Simulation summary

B2 CaCd / r2SCAN meta-GGA / Ca 3d PDOS at EF (states/eV/Ca atom) 0.61 / Cd 4d PDOS at EF (states/eV/Cd atom) 0.006
La3Ga2AlO9 (space group P-3m1) / r2SCAN meta-GGA / main component Vzz of the EFG tensor at Ga -0.095 ×10²¹ V/m² / quadrupole asymmetry parameter for gallium 0.00 / magnitude of the Ga quadrupole coupling constant 0.392 MHz / highest-frequency Ga NQR line 0.196 MHz / main component Vzz of the EFG tensor at Al 0.061 ×10²¹ V/m² / quadrupole asymmetry parameter for aluminum 0.00
NbHTeSe (space group R3m) / r²SCAN+rVV10 / energy offset between the first and second valence bands 0.25 eV
ThHSI (space group R3m) / r²SCAN+rVV10 / magnitude of the H quadrupole coupling constant 0.032 MHz / highest-frequency H NQR line 0.024 MHz / main component Vzz of the EFG tensor at S 0.61 ×10²¹ V/m² / quadrupole asymmetry parameter for sulfur 0.00 / magnitude of the S quadrupole coupling constant 1.02 MHz / highest-frequency S NQR line 0.512 MHz
Cu2CrSe4 (space group I-42m) / HSE06 hybrid DFT / calculated smallest direct gap 1.04 eV / calculated Eg (with SOC) 0.86 eV
Sc3NiPt2Sn3 (space group P-62m) / r2SCAN meta-GGA / Sc 3d orbital occupancy per atom 1.8 / occupied Sc 3d band centre relative to EF -2.62 eV / Ni 3d orbital occupancy per atom 8.9 / occupied Ni 3d band centre relative to EF -2.48 eV / Pt 5d orbital occupancy per atom 9.0 / occupied Pt 5d band centre relative to EF -3.89 eV
Rh5GaAl2 (space group Pbam) / r2SCAN meta-GGA / Drude plasma frequency 2.82 eV / RMS Fermi velocity 2.68 ×10⁵ m/s / interconnect figure of merit ρλ 17.9 ×10⁻¹⁶ Ω m² / lowest free-carrier plasma energy 2.21 eV / max. plasma freq. 3.31 eV / ρ × λ (best axis) 13.6 ×10⁻¹⁶ Ω m²
PuHI2 (space group R3m) / r²SCAN+rVV10 / main component Vzz of the EFG tensor at H -0.39 ×10²¹ V/m² / quadrupole asymmetry parameter for hydrogen 0.01 / magnitude of the H quadrupole coupling constant 0.027 MHz / highest-frequency H NQR line 0.020 MHz